DFT results

According to DFT-r2SCAN, SrCuSF [P4/nmm] has a net magnetization of 0.0 Bohr magnetons per atom.
At the DFT-r2SCAN level, AuCaGePd$_{2}$ [P4/nmm] shows a shear elastic modulus of 43 GPa and an elastic modulus of 113 GPa.
According to DFT-HSE06, BeLi$_{2}$Se$_{4}$Sn [Pc] has a calculated band-gap energy of 2.7 eV.
At the r²SCAN+D4 level, BrCl$_{4}$Sb [P1] shows a calculated band-gap energy of 2.6 eV.
At the DFT-r2SCAN level, Ba$_{11}$Gd$_{4}$O$_{17}$ [P-1] shows a net magnetization of 0.0 Bohr magnetons per atom.
According to DFT-HSE06, F$_{5}$FeRb$_{3}$ [P4/mmm] has a bandgap calculated with the HSE06 hybrid functional of 3.36 eV.
At the DFT-r2SCAN level, Rb₂KBF₆ [Fm-3m, #225] shows an enthalpy of formation of -2.8 eV/atom.
At the DFT-r2SCAN level, Mn6Pt9Ga4 [P4/mmm] shows a stabilization energy of the best altermagnetic state over the best non-altermagnetic state of 5.5 meV per magnetic atom, an avg. altermagnetic splitting ΔE$_{avg}$ of 0.203 eV, a maximum altermagnetic splitting ΔE$_{max}$ of 1.00 eV and a transport spin polarization for the optimal current direction of 15 %.
According to r²SCAN+rVV10, Cl$_{5}$H$_{4}$K [I4$_{1}$/a] has a net magnetization of 0.0 Bohr magnetons per atom.
At the r²SCAN+rVV10 level, Cl$_{3}$EuLi [R3c] shows a calculated band-gap energy of 1.6 eV.
At the DFT-PBE level, LiPd$_{2}$Sn [Fm-3m] shows a density ρ of 8.78 g cm⁻³, a decomposition energy (negative if stable) of -103 meV atom⁻¹, a cohesive energy of 3.70 eV/atom and a density of states at the Fermi energy of 0.41 per eV per atom.
At the PBEsol+DMFT at 600 K with a fixed double counting, paramagnetic level, Co$_{3}$Ni$_{2}$Th [P6/mmm] (double counting: fixed, kelvin: 600) shows a paramagnetic DMFT band gap of 0.0 eV, a mass enhancement m*/m from DFT+DMFT of 1.9, a γ$_{DMFT}$ per f.u. of 56.4 mJ/(mol K²), a maximum persistent local magnetic moment along one axis in the paramagnetic state (DMFT) of 0.6 μ_B and a largest single-axis instantaneous local moment from dynamical mean-field theory of 1.56 μ_B.
According to DFT-r2SCAN, Cu$_{2}$F$_{6}$Pb [C2] has a calculated E$_{g}$ (direct) of 1.47 eV.
At the DFT-r2SCAN level, Y5Sc3O12 [P-1] shows a calculated band-gap energy of 4.9 eV.
According to PBE with spin-orbit coupling, by independent particles and with the shift to HSE06's gap, LaLuS3 [Cmcm] (gap: HSE06, wavelength: 589, thickness: 500) has an electronic part of the relative permittivity at the IPA level with spin-orbit effects of 6.93.
At the DFT-PBE level, Sr7Se2Cl10 [C2/m] shows a density ρ of 3.01 g cm⁻³, a decomposition energy (negative if stable) of 28 meV atom⁻¹ and a cohesive energy of 4.04 eV/atom.